First-principles data

antiperovskite RhMn$_3$N(111); DFT-r2SCAN; work function: 4.8 eV
B2 ThTe(211); r2SCAN+rVV10; work function: 2.8 eV
CuPd$_2$Ba$_3$(201) (Pnma); r2SCAN+rVV10; work function: 2.6 eV
GaFe$_4$(100) (I4/m); DFT-r2SCAN; work function: 4.2 eV
CaZrSb (P4/nmm), (001) surface; DFT-r2SCAN; work function: 2.3 eV
Ta3Te2 (I4/mmm), (001) surface; DFT (LDA); work function: 3.9 eV
C14 Ni$_3$Ti$_2$Si(10$\bar{1}$1), treated as non-magnetic; DFT-PBEsol; work function: 3.9 eV
ScCu6Si2 (P4/mmm), (113) surface; DFT-r2SCAN; work function: 4.5 eV
CuY$_2$S(010) (Cmcm); DFT-r2SCAN; work function: 2.7 eV
In$_2$Pt$_3$Ba(20$\bar{2}$1) (P6/mmm); DFT-r2SCAN; work function: 3.5 eV
Zr$_5$Si$_2$Sb$_2$(100) (Cmce); DFT-r2SCAN; work function: 4.6 eV
CrB$_2$(01$\bar{1}$5) (R$\bar{3}$m); DFT-r2SCAN; work function: 4.7 eV [expt.: CrB2 (P6/mmm): work function = 3.36 eV (thermionic constant term, thermionic emission)]